V_O near the SiO2/relaxed Si0.25Ge0.75(001) interface, 0.0 Å deep in a-SiO2, measured from interface 1 by r2SCAN (remark: one site in one model; shallow levels aren't counted) => stable charge state q for EF anywhere in the Si0.25Ge0.75 band gap 0.00 e
hydrogenated amorphous carbon (a-C:H) with 36% H (modelled as C96H54), reaction C-C + HBr → C-Br + H-C of one molecule with one C-C bond, at one 1.58 Å bond picked for a low transition state, with the attacked C bonded to 4 C, and the leaving C to 1 H and 2 C at angles of 110° and 125° to the bond, at the transition state by r²SCAN+rVV10 (remark: the glass is a bond-switching model; a higher saddle may lie on the way) => net Bader charge of the carbon atom under attack 0.01 e, partial charge (Bader) on the leaving C -0.13 e, AIM charge on the bromine atom from the reactant molecule -0.43 e, QTAIM charge of the transferred H atom 0.02 e
amorphous In-Zn oxide (In:Zn = 1:2), In atom (with a share of the trapped electrons; neighbours O at 2.13, 2.16, 2.16, 2.22 and 2.25 Å; nearest metal Zn at 2.88 Å; 2.53 Å from the defect) at interstitial H (charge -1; as a hydroxyl; nearest metals Zn at 2.4 Å, In at 2.5 Å, Zn at 2.6 Å, In at 2.7 Å and Zn at 2.7 Å) by HSE06 ΔSCF on r²SCAN geometries (remark: not checked against measurements; a learned potential made the glass; it may ionize in a larger cell; metals trap two of the electrons, and in HSE06 such forms are almost never as stable as charge +1; without the cell's charged background, about 0.2 eV higher per unit of positive charge) => ΔBE(In 3d) relative to the In mean in the defect-free film -0.32 eV
C grain-boundary diffusion in the (10-11)[1-210] symmetric tilt GB of HCP Ru by RPBE (remark: the same calculation in r2SCAN missed its lab check) => segregation energy, E_seg, with respect to the most stable bulk site in Ru (negative for attraction) -0.38 eV